DFT results

Calculations on SnGeTe₂ (space group R3m) (temperature: 300) with Boltzmann equation in r²SCAN+rVV10 yield an orientation-averaged phonon thermal conductivity at 300 K from r²SCAN Boltzmann transport calculations of 1.81 W/(m·K), a smallest principal value of the lattice thermal conductivity tensor at 300 K from the Boltzmann transport equation with r²SCAN of 1.43 W/(m·K), a max-to-min anisotropy ratio of the phonon thermal conductivity at 300 K from r²SCAN BTE calculations of 1.41, a r2SCAN Boltzmann-equation mean phonon linewidth relative to frequency at 300 K of 2.77 % and a fractional contribution of intermode tunnelling to κ_ph at T = 300 K from the phonon Boltzmann equation in r2SCAN of 7.64 %. Calculations on sillimanite (Al₂SiO₅) (temperature: 300) with Boltzmann equation in r²SCAN yield an orientation-averaged phonon thermal conductivity at 300 K from r²SCAN Boltzmann transport calculations of 18.79 W/(m·K), a smallest principal value of the lattice thermal conductivity tensor at 300 K from the Boltzmann transport equation with r²SCAN of 13.27 W/(m·K), a max-to-min anisotropy ratio of the phonon thermal conductivity at 300 K from r²SCAN BTE calculations of 2.18, a r2SCAN Boltzmann-equation mean phonon linewidth relative to frequency at 300 K of 0.85 % and a fractional contribution of intermode tunnelling to κ_ph at T = 300 K from the phonon Boltzmann equation in r2SCAN of 4.07 %. Measurements on Al2SiO5 (Pnma) find a thermal conductivity of 9.1 W/(m K) (sillimanite, dense, approximate). With Boltzmann equation in r²SCAN, we obtain for 4H-AlN (space group P6₃mc) (temperature: 300) an orientation-averaged phonon thermal conductivity at 300 K from r²SCAN Boltzmann transport calculations of 240.34 W/(m·K), a lowest directional κ_L at 300 K (r2SCAN) of 207 W/(m·K), a max-to-min anisotropy ratio of the phonon thermal conductivity at 300 K from r²SCAN BTE calculations of 1.24, a r2SCAN Boltzmann-equation mean phonon linewidth relative to frequency at 300 K of 0.20 % and a fractional contribution of intermode tunnelling to κ_ph at T = 300 K from the phonon Boltzmann equation in r2SCAN of 0.00 %. In experiments on AlN (wurtzite, P63mc), the thermal conductivity is 2.85 W/(cm K) (300 K, highest measured value). Calculations on RbBeP (space group Pnma) (temperature: 300) with Boltzmann equation in r²SCAN+rVV10 yield an orientation-averaged phonon thermal conductivity at 300 K from r²SCAN Boltzmann transport calculations of 3.86 W/(m·K), a vdW-corrected r2SCAN phonon thermal conductivity κ_ph in the direction of poorest heat conduction at 300 K of 0.99 W/(m·K), a maximum-to-minimum directional phonon thermal conductivity ratio at 300 K from vdW-corrected r²SCAN of 9.7, an average frequency-normalised phonon broadening at 300 K from r2SCAN including dispersion interactions of 2.8 % and a fractional contribution of intermode tunnelling to κ_ph at T = 300 K from the phonon Boltzmann equation in r2SCAN of 2.00 %.